1. monoclinic hafnium oxide in P2₁/c, defect pair of a N interstitial and a N interstitial: DFT-HSE06 (remark: N_i–N_i(+6) may not be converged) metastable (5+/6+) transition level above the valence band 0.45 eV, metastable (5+/6+) transition level below the conduction band 5.24 eV